Computed values

## NaTl2CrO4 in Imm2
r2SCAN+U results
net spin moment: 0.1 Bohr magnetons per atom

## La3Cu3O7 in Cm
r2SCAN results
cell volume per atom: 17 Å³/atom